BEEF-vdW predicts that CaAg₂Se₄ [I4₁/a] (remark: doubtful: it relaxed to a cell whose proportions differ from the given one's by over 8%) has a mean atomic volume of 26.7 Å3/atom.
DD-RSH-CAM predicts that Li4TeSeS4 [C2/m] has a calculated lowest direct band-gap energy E_dir of 2.198 eV.
DFT-PBEsol gives AuAg [Pmmn] a λ_ep of 0.194 and a mean free path l_e of conduction electrons at 300 K of 30.90 nm.
WC gives Zn₂InN [P6₃/mmc] (at the lattice parameters of Mg₂InN) a calculated VBM–CBM gap of 0.00 eV.